DFT results

## MoAs2 (molybdenum diarsenide) (No. 12)
r²SCAN results
calculated band gap: 0.0 eV
lab value: band gap = 0 eV (a metal, no gap)

## Hf4Ta2TlB8Bi (C2/c)
r²SCAN results
formation energy: -0.8 eV/atom

## RuSb2O6 (P42/mnm)
r²SCAN results
remark: the magnetic order is undecided
magnetic moment: 0.0 μB/atom

## HfNiAs (hafnium nickel arsenide) (No. 160), compare: structure
GGA-PBEsol results
volume in PBEsol: 15.46 Å³ per atom
formation energy in PBEsol: -0.795 eV per atom

## Mg7HfSn7GeF48 (No. 1)
r²SCAN results
bulk modulus: 19 GPa

## ZnBe3Te4 (zinc beryllium telluride) (No. 31), (230) surface plane
r²SCAN results
ionization potential: 5.5 eV

## CaMn(BO3)2 (No. 148)
r2SCAN+rVV10 results
largest atomic moment: 2.53 μB
magnetisation: 0.00 T
lead of parallel spins over the best other order: -1 meV per magnetic atom

## SrTe2O7 (No. 13)
HSE results
calculated band gap: 3.5 eV

## La2Bi4O9 (P1)
r²SCAN results
bulk modulus: 28 GPa

## Ti2TaAu2B4 (P21/m), (001) surface
r²SCAN results
adsorption energy of whole H2O in r2SCAN: -0.31 eV

## Ag2MgSn2Cl8 (silver magnesium tin chloride) (No. 34)
an optimally tuned hybrid with spin-orbit coupling results
calculated band gap: 4.2 eV

## SrCaBe4Al4N8 (No. 83)
r²SCAN results
bulk modulus: 178 GPa

## Zr2Fe2GeSi (Pmn21), (021) surface
r²SCAN results
surface energy: 2.4 J/m2

## Tl2TeO6 (No. 150)
HSE results
calculated least direct gap: 0.98 eV

## K4Ba8SbAs3O4 (Pm)
r2SCAN+rVV10 results
formation energy: -1.7 eV/atom

## Ca3ScAlSiS8 (Pc), (110) surface
r²SCAN results
surface energy: 0.7 J/m2

## LiBi3SiO7 (No. 173), N at the O position
the study of a defect (r2SCAN, against HSE06's band edges, with one trapped carrier's self-interaction removed) results
peak energy of the acceptor's emission: 2.50 eV

## Bi2ZnCl4 (R-3c)
r2SCAN+rVV10 results
density: 4.97 g/cm³
energy above competing phases: 67 meV/atom
cohesive energy: 2.73 eV/atom

## Ga2ZrSe2S2 (No. 156)
HSE results
calculated least direct gap: 1.79 eV
calculated band gap with spin-orbit coupling: 1.30 eV
density: 3.97 g/cm³
energy above competing phases: 4 meV/atom

## SrMnSiO5 (No. 2)
r²SCAN results
density: 4.59 g/cm³
cohesive energy: 5.75 eV/atom

## Cs2HfS3 (cesium hafnium sulfide) (No. 63)
r2SCAN+rVV10 results
shear modulus: 12 GPa
Young's modulus: 33 GPa

## CaGd2ThS6 (calcium gadolinium thorium sulfide) (No. 31)
r²SCAN results
remark: the magnetic order is undecided
largest atomic moment: 6.98 μB
magnetisation: 0.00 T
lead of parallel spins over the best other order: -2 meV per magnetic atom

## BaAg intermetallic (No. 62)
r²SCAN results
magnetic moment: 0.0 μB/atom

## ZrTaIr2SnSb (No. 115)
r²SCAN results
volume: 20 Å³/atom